HSE12s predicts that tetragonal Au3SbSr4 [No. 139] has a density of electronic states g(E) within roughly 0.2 eV on either side of the Fermi level of 0.518 states/eV per atom.
r2SCAN+rVV10 gives orthorhombic HfMgNSn [No. 63] a density of electronic states g(E) within roughly 0.2 eV on either side of the Fermi level of 0.347 states/eV per atom.
OFR2 predicts that Mg3LuTe4 [Cmmm] has a density of electronic states g(E) within roughly 0.2 eV on either side of the Fermi level of 0.362 states/eV per atom.
BEEF-vdW gives hexagonal LuScZr6 [No. 187] a density of electronic states g(E) within roughly 0.2 eV on either side of the Fermi level of 0.839 states/eV per atom.